First-principles data

Task: estimate the rev-vdW-DF2 result for the band of the Si-Ge stretch of GeH3 bonded to Si (mixed with the motion of the slab's own bonds; 2 modes per cell) at the reacting site after the step Ge2H6(g) → GeH3* + GeH3* (at the two atoms of one dimer (bare Si and bare Si)) on H/Si(001)-(2×1) (fully covered apart from the reacting sites) (2.4 nm² surface cell) (remark: not checked against measurements; the product may have lower forms; less sure, as it couples to atoms that were held).
Answer: out-of-plane IR intensity per cell 0.0 km/mol

Task: estimate the r2SCAN+rVV10 result for the band of the umbrella of SiH3 bonded to O (one mode per cell) at the reacting site before the step O-H* + O-SiH3* → (O)2SiH2* + H2 (earlier: SiH3(NiPr2) binds at O-H and loses NiPr2 as HNiPr2) on a-SiO2 (4.1 OH/nm²) (1.5 nm² surface cell) (remark: not checked against measurements; one small patch, and a learned potential made the glass).
Answer: out-of-plane IR intensity per cell 69 km/mol